Computed values

Ir3PtAl4 (P4/mmm) by DFT-r2SCAN => lattice constant a 2.921 Å, lattice constant c 12.85 Å, density 13.32 g/cm³, mean distance to the nearest neighbour 2.605 Å
Sc2S2Te (Immm), +4.5% biaxial strain in the (100) plane by DFT-r2SCAN => lattice constant a 3.835 Å, lattice constant b 5.329 Å, lattice constant c 13.21 Å, density 3.465 g/cm³, mean distance to the nearest neighbour 2.639 Å, shortest distance from S to its first shell of neighbours 2.559 Å